Q: What does r2SCAN meta-GGA give for the (100) surface of ZrO2 (space group P42/nmc) (10.8 Å film)?
A: The ionization energy is 6.04 eV.